Calculated properties

compound  symmetry  system  method  result
film of NaCl (110) on LaGaO₃ (100)  -  -  r2SCAN+rVV10 with HSE06 band edges  valence band offset E_v(NaCl) − E_v(LaGaO₃) -0.396 eV; conduction band offset E_c(NaCl) − E_c(LaGaO₃) 0.786 eV
cementite-type Pd₃P  -  -  r2SCAN  heat of formation -0.51 eV atom⁻¹
Fm-3m CaO(100) on Pbam Ca2SnO4(101)  -  -  r2SCAN+rVV10  work of interfacial separation 0.923 J m⁻²; shortest interatomic distance across the interface 2.22 angstrom; interface dipole barrier -0.387 eV
film of SnO₂ (100) on ZnSe (110)  -  -  r2SCAN+rVV10 with HSE06 band edges  valence band offset E_v(SnO₂) − E_v(ZnSe) -2.29 eV; conduction band offset E_c(SnO₂) − E_c(ZnSe) -1.78 eV
LuIr3Ga2  P6/mmm  (11-21) surface  PBEsol  E_vac − E_F 4.64 eV
PdSe₂ (001) covered by SiGe (110)  -  -  r2SCAN+rVV10  work of interfacial separation 0.812 J m⁻²; shortest interatomic distance across the interface 2.39 angstrom; interface dipole barrier -0.0580 eV
ZrMoAl₆  #123  -  PBEsol  net magnetization 0.00 μB per atom
film of K₂SnCl₆ (111) on hexagonal MoTe₂ (0001)  -  -  r2SCAN+rVV10 with HSE06 band edges  valence band offset E_v(K₂SnCl₆) − E_v(MoTe₂) -2.82 eV; conduction band offset E_c(K₂SnCl₆) − E_c(MoTe₂) -0.337 eV